Within optB86b-vdW on r2SCAN geometries, Ru on Ag's site in Ag (Fm-3m) (remark: not checked against measurements) is found to have a dissolution energy of Ru, referenced to bulk Ru of 1.94 eV.
Hf on the Si site in NiSi (Pnma) (rich limits set by the pure elements or spontaneous vacancies, ignoring other compounds) was studied in PBEsol on r2SCAN geometries (remark: not checked against measurements), where its solution energy of Hf under Ni-rich conditions, relative to bulk Hf equals -0.23 eV and its solution energy of Hf under Si-rich conditions, relative to bulk Hf equals 0.96 eV.